Simulation summary

Calculations on substitutional Zr on the W site (Zr_W) in Al2 W1 Zn1 in I-4m2 (1-in-9 replacement) with r2SCAN meta-GGA yield a lattice parameter along the a axis of 3.720 angstrom, a unit-cell edge length c of 8.531 angstrom, a ⟨dNN⟩ (dopant site, 12-fold coordination) of 2.804 angstrom and a volume change per atom of 1.814 %.

Calculations on substitutional Au on the Cu site (Au_Cu) in Ba2 Cu1 Ir1 in R3m (1-in-7 replacement) with r2SCAN meta-GGA yield a lattice parameter along the a axis of 4.421 angstrom, a unit-cell edge length c of 25.44 angstrom, a ⟨dNN⟩ (dopant site, 3-fold coordination) of 2.704 angstrom and a volume change per atom of 1.542 %.

Calculations on substitutional O on the N site (O_N) (next to 3 Cr and 3 Ti) in Cr1 N4 Ti2 Zr1 in R3m (1-in-16 replacement) with DFT (PBEsol) yield a lattice parameter along the a axis of 3.045 angstrom, a unit-cell edge length c of 29.00 angstrom, a ⟨dNN⟩ (dopant site, 6-fold coordination) of 2.182 angstrom and a volume change per atom of 0.257 %.

With r2SCAN meta-GGA, we obtain for Si substituting for In in Ni3In in P63/mmc (1 in 6) a lattice parameter along the a axis of 5.219 angstrom, a unit-cell edge length c of 4.163 angstrom, a ⟨dNN⟩ (dopant site, 12-fold coordination) of 2.517 angstrom and a volume change per atom of -3.063 %.

Calculations on substitutional Ru on the Co site (Ru_Co) in Al1 Co1 Mn2 in F-43m (1-in-8 replacement) with r2SCAN meta-GGA yield a lattice parameter along the a axis of 5.927 angstrom, a ⟨dNN⟩ (dopant site, 8-fold coordination) of 2.617 angstrom and a volume change per atom of 1.067 %.

With r2SCAN meta-GGA, we obtain for N1 Ni2 Si2 Sr1 in I4/mmm a lattice parameter along the a axis of 3.826 angstrom, a unit-cell edge length c of 11.83 angstrom, a crystal density of 5.275 g cm⁻³, an average distance from each atom to its closest neighbor of 2.073 angstrom and a shortest interatomic distance of 1.728 angstrom.

With r2SCAN meta-GGA, we obtain for substitutional Pd on the Rh site (Pd_Rh) in Ir1 Pt1 Rh1 Y3 Zn3 in P3 (1-in-6 replacement) a lattice parameter along the a axis of 7.179 angstrom, a unit-cell edge length c of 3.852 angstrom, a ⟨dNN⟩ (dopant site, 9-fold coordination) of 2.741 angstrom and a volume change per atom of 0.153 %.

With r2SCAN meta-GGA, we obtain for substitutional Li on the vanadium site (Li_V) in alpha-V2O5 (1-in-8 replacement) a lattice parameter along the a axis of 3.485 angstrom, a cell length b of 11.68 angstrom, a unit-cell edge length c of 4.572 angstrom, a ⟨dNN⟩ (dopant site, 5-fold coordination) of 2.040 angstrom and a volume change per atom of 4.258 %.

Calculations on Ga substituting for Co in ScMnCo2C in P2/m (1 in 12) with DFT (PBEsol) yield a lattice parameter along the a axis of 3.828 angstrom, a cell length b of 3.779 angstrom, a unit-cell edge length c of 3.816 angstrom, a ⟨dNN⟩ (dopant site, 2-fold coordination) of 2.060 angstrom and a volume change per atom of 1.318 %.

With HSE06 hybrid DFT, we obtain for Al1 Bi1 O3 in P4mm a lattice parameter along the a axis of 3.612 angstrom and a unit-cell edge length c of 4.519 angstrom.

Calculations on substitutional B on the Ga site (B_Ga) in Al1 Ga2 In3 Sb6 in P-4m2 (1-in-4 replacement) with r2SCAN meta-GGA yield a lattice parameter along the a axis of 4.433 angstrom, a unit-cell edge length c of 18.90 angstrom, a ⟨dNN⟩ (dopant site, 4-fold coordination) of 2.375 angstrom and a volume change per atom of -3.350 %.

Measurements on B1 Ni1 (CrB type, Cmcm) find a density of 7.13 g/cm³. With r2SCAN meta-GGA, we obtain for B1 Ni1 in I41/amd a lattice parameter along the a axis of 2.938 angstrom, a unit-cell edge length c of 14.66 angstrom, a crystal density of 7.296 g cm⁻³, an average distance from each atom to its closest neighbor of 1.932 angstrom and a shortest interatomic distance of 1.781 angstrom.